Relaxed structures from a DFT study of these cases:
- the etch step (*Si)(*SiF)2SiF + F2(g) → (*SiF)2SiF2 + *SiF (F2 breaking the Si-Si back bond) on Si(110), with one F on each top Si atom
- the etch step F2(g) → F (on the site's neighbour Si) + F (on the site's own Si), with the surface's Si-Si parted (the first reaction of F2 near the Si-Si back bond of (*Si)(*SiF)2SiF) on Si(110), with one F on each top Si atom

They can include metastable forms, forms that only their symmetry keeps from distorting, and reference structures, such as a clean host or a free molecule. Many lattices were held, and may come from another functional. Learned potentials proposed many of the starting structures, and made any amorphous part.

A slab (14 F, 12 H and 60 Si atoms), relaxed in r2SCAN+rVV10 with the first 24 atoms held:
86
Lattice="11.531 0 0 0 10.8715 0 0 0 27.5" pbc="T T F"
H 0 0.874 6
H 3.844 0.874 6
H 7.687 0.874 6
H 1.922 3.203 6
H 5.766 3.203 6
H 9.609 3.203 6
H 0 6.309 6
H 3.844 6.309 6
H 7.687 6.309 6
H 1.922 8.639 6
H 5.766 8.639 6
H 9.609 8.639 6
Si 0 0 7.214
Si 3.844 0 7.214
Si 7.687 0 7.214
Si 1.922 4.077 7.214
Si 5.766 4.077 7.214
Si 9.609 4.077 7.214
Si 0 5.436 7.214
Si 3.844 5.436 7.214
Si 7.687 5.436 7.214
Si 1.922 9.513 7.214
Si 5.766 9.513 7.214
Si 9.609 9.513 7.214
Si 0 1.359 9.125
Si 3.844 1.359 9.127
Si 7.687 1.359 9.126
Si 1.922 2.717 9.126
Si 5.766 2.716 9.124
Si 9.609 2.717 9.126
Si 0 6.796 9.126
Si 3.843 6.797 9.124
Si 7.687 6.797 9.125
Si 1.922 8.154 9.127
Si 5.766 8.154 9.125
Si 9.609 8.154 9.127
Si 3.845 0 11.045
Si 7.686 0 11.045
Si 1.922 4.079 11.041
Si 5.765 4.079 11.038
Si 9.609 4.08 11.04
Si 0 5.434 11.041
Si 3.844 5.434 11.037
Si 7.687 5.433 11.038
Si 1.923 9.515 11.043
Si 5.765 9.515 11.043
Si 9.608 9.515 11.043
Si 0 10.869 11.041
Si 0 1.357 12.958
Si 3.847 1.358 12.965
Si 7.682 1.359 12.963
Si 1.922 2.722 12.96
Si 5.764 2.734 12.964
Si 9.608 2.721 12.958
Si 0 6.789 12.961
Si 3.845 6.786 12.957
Si 7.686 6.789 12.958
Si 1.923 8.155 12.96
Si 5.765 8.157 12.962
Si 9.609 8.155 12.96
Si 1.921 4.082 14.886
Si 5.764 4.09 14.899
Si 9.61 4.081 14.884
Si 0 5.426 14.886
Si 3.838 5.433 14.889
Si 7.691 5.429 14.885
Si 1.92 9.521 14.884
Si 5.765 9.517 14.889
Si 9.609 9.521 14.883
Si -0.001 10.865 14.881
Si 3.844 10.862 14.889
Si 7.686 10.863 14.886
F 3.838 0.937 16.185
F 7.692 0.937 16.183
F 11.53 0.944 16.175
F 1.924 3.129 16.178
F 5.768 3.096 16.157
F 9.606 3.13 16.177
F 3.804 6.414 16.159
F 7.72 6.402 16.165
F 11.528 6.378 16.178
F 1.915 8.575 16.181
F 5.768 8.561 16.178
F 9.612 8.575 16.18
F 5.979 5.502 17.782
F 4.926 4.821 18.412

A slab (14 F, 12 H and 60 Si atoms), relaxed in r2SCAN+rVV10 with the first 24 atoms held:
86
Lattice="11.531 0 0 0 10.8715 0 0 0 27.5" pbc="T T F"
H 0 0.874 6
H 3.844 0.874 6
H 7.687 0.874 6
H 1.922 3.203 6
H 5.766 3.203 6
H 9.609 3.203 6
H 0 6.309 6
H 3.844 6.309 6
H 7.687 6.309 6
H 1.922 8.639 6
H 5.766 8.639 6
H 9.609 8.639 6
Si 0 0 7.214
Si 3.844 0 7.214
Si 7.687 0 7.214
Si 1.922 4.077 7.214
Si 5.766 4.077 7.214
Si 9.609 4.077 7.214
Si 0 5.436 7.214
Si 3.844 5.436 7.214
Si 7.687 5.436 7.214
Si 1.922 9.513 7.214
Si 5.766 9.513 7.214
Si 9.609 9.513 7.214
Si 0 1.359 9.126
Si 3.844 1.359 9.126
Si 7.687 1.359 9.126
Si 1.922 2.717 9.126
Si 5.766 2.717 9.124
Si 9.61 2.717 9.124
Si 0 6.796 9.125
Si 3.844 6.796 9.125
Si 7.687 6.797 9.125
Si 1.922 8.154 9.126
Si 5.766 8.154 9.126
Si 9.61 8.154 9.126
Si -0.001 -0.001 11.044
Si 1.922 4.08 11.041
Si 5.765 4.08 11.039
Si 9.609 4.081 11.037
Si 0 5.435 11.042
Si 3.844 5.435 11.04
Si 7.687 5.434 11.039
Si 1.922 9.517 11.041
Si 5.767 9.513 11.045
Si 9.609 9.514 11.044
Si 3.846 10.869 11.044
Si 7.688 10.87 11.042
Si -0.001 1.359 12.962
Si 3.845 1.357 12.962
Si 7.688 1.357 12.959
Si 1.922 2.724 12.96
Si 5.767 2.725 12.958
Si 9.608 2.727 12.956
Si 0 6.793 12.96
Si 3.845 6.793 12.958
Si 7.689 6.78 12.964
Si 1.922 8.159 12.957
Si 5.771 8.155 12.965
Si 9.607 8.156 12.963
Si 1.922 4.087 14.885
Si 5.761 4.085 14.885
Si 9.615 4.08 14.888
Si 0 5.431 14.886
Si 3.842 5.432 14.883
Si 7.689 5.422 14.9
Si 1.922 9.52 14.882
Si 5.767 9.521 14.889
Si 9.609 9.523 14.887
Si 0.001 10.865 14.886
Si 3.844 10.863 14.886
Si 7.687 10.868 14.887
F 0.005 0.937 16.184
F 3.838 0.937 16.183
F 7.686 0.954 16.176
F 1.926 3.134 16.177
F 5.73 3.111 16.165
F 9.652 3.097 16.156
F 0 6.382 16.179
F 3.843 6.383 16.177
F 7.688 6.414 16.161
F 1.922 8.567 16.174
F 5.764 8.573 16.184
F 9.611 8.575 16.182
F 7.482 4.005 17.79
F 8.547 4.673 18.414

A slab (14 F, 12 H and 60 Si atoms), relaxed in r2SCAN+rVV10 with the first 24 atoms held:
86
Lattice="11.531 0 0 0 10.8715 0 0 0 25" pbc="T T F"
H 0 0.874 6
H 3.844 0.874 6
H 7.687 0.874 6
H 1.922 3.203 6
H 5.766 3.203 6
H 9.609 3.203 6
H 0 6.309 6
H 3.844 6.309 6
H 7.687 6.309 6
H 1.922 8.639 6
H 5.766 8.639 6
H 9.609 8.639 6
Si 0 0 7.214
Si 3.844 0 7.214
Si 7.687 0 7.214
Si 1.922 4.077 7.214
Si 5.766 4.077 7.214
Si 9.609 4.077 7.214
Si 0 5.436 7.214
Si 3.844 5.436 7.214
Si 7.687 5.436 7.214
Si 1.922 9.513 7.214
Si 5.766 9.513 7.214
Si 9.609 9.513 7.214
Si 0.001 1.355 9.126
Si 3.834 1.357 9.124
Si 7.698 1.356 9.124
Si 1.918 2.722 9.13
Si 5.766 2.696 9.093
Si 9.614 2.722 9.13
Si 0.001 6.793 9.13
Si 3.842 6.8 9.131
Si 7.689 6.8 9.131
Si 1.917 8.157 9.139
Si 5.765 8.15 9.115
Si 9.615 8.156 9.138
Si 1.93 4.098 11.038
Si 5.765 4.074 10.973
Si 9.602 4.098 11.038
Si 5.766 9.514 11.02
Si 7.698 10.849 11.027
Si 3.835 10.85 11.028
Si 0.001 0.006 11.051
Si 0 5.447 11.059
Si 3.849 5.442 11.052
Si 7.682 5.442 11.051
Si 1.913 9.499 11.077
Si 9.62 9.498 11.077
Si 5.766 2.62 12.798
Si 0.001 1.448 12.909
Si 5.767 8.16 12.928
Si 3.825 1.314 12.956
Si 7.707 1.314 12.952
Si 1.954 2.757 12.958
Si 9.579 2.757 12.958
Si 0.001 6.79 12.995
Si 3.863 6.778 12.992
Si 7.67 6.777 12.991
Si 1.933 8.155 13.027
Si 9.601 8.155 13.027
F 5.769 3.682 14.047
Si 0.002 0.118 14.807
Si 1.975 4.086 14.908
Si 9.558 4.086 14.908
Si 0.001 5.396 14.903
Si 5.767 9.486 14.862
Si 1.874 9.6 14.92
Si 9.66 9.6 14.92
Si 3.86 10.851 14.912
Si 7.674 10.852 14.908
Si 3.746 5.651 15.082
Si 7.787 5.651 15.081
F 3.162 6.824 16.026
F 8.371 6.826 16.022
F 0.002 1.051 16.114
F 5.769 8.438 16.089
F 3.939 0.973 16.169
F 7.6 0.975 16.165
F 1.979 3.102 16.175
F 9.559 3.103 16.176
Si 5.767 5.058 16.184
F 0 6.351 16.192
F 1.664 8.851 16.317
F 9.866 8.854 16.319
F 5.765 3.536 16.636
F 5.767 5.91 17.523
